ωB97X-D3(BJ) gives the gas-phase adduct of ScBr$_{3}$ with HCOOH preceding protonolysis to Sc(HCOO)Br$_{2}$ and HBr (total electron spin 0) an interatomic distance R(Sc-Br) for the bond cleaved during the reaction of 2.50 Å, a Sc-Br Mayer bond order (bond broken by the reaction) of 0.85, an interatomic distance R(H-O) for the bond cleaved during the reaction of 1.00 Å, a H-O Mayer bond order (bond broken by the reaction) of 0.85, a Sc–O distance (bond formed in the reaction) of 2.10 Å and a Mayer bond order (MBO) of the Sc–O bond created during the reaction of 0.37.
ωB97X-D3(BJ) gives the gas-phase ligand exchange ScBr3 + Al(CH3)2Cl → ScBr2Cl + Al(CH3)2Br a length of the first reactant's scandium–bromine bond undergoing reaction of 2.41 Å, a Mayer bond order (MBO) of the reactive Sc–Br bond in the first reactant of 1.12, a first reactant's Hirshfeld charge on scandium of 0.59 e, an Al–Cl bond length (reacting bond, second reactant) of 2.11 Å, a second-reactant Mayer bond order for the Al–Cl bond that undergoes reaction of 1.14 and a net atomic charge of Al in the second reactant from Hirshfeld analysis of 0.58 e.
ωB97X-D3(BJ) predicts that a reaction intermediate of ScBr$_{3}$ + AlI$_{3}$ → ScBr$_{2}$I + AlBrI$_{2}$ (ligand exchange, gas phase) (singlet, both breaking and forming bonds present) has an interatomic distance R(Sc-Br) for the bond cleaved during the reaction of 2.58 Å, a Sc-Br Mayer bond order (bond broken by the reaction) of 0.66, an interatomic distance R(Al-I) for the bond cleaved during the reaction of 2.60 Å, an Al-I Mayer bond order (bond broken by the reaction) of 0.69, a Sc–I distance (bond formed in the reaction) of 2.76 Å and a Mayer bond order (MBO) of the Sc–I bond created during the reaction of 0.74.
ωB97X-D3(BJ) predicts that gaseous ScBr3 (name: scandium tribromide) has a Sc(center)–Br(ligand) distance of 2.411 Å and a ∠Br–Sc–Br of 120 deg.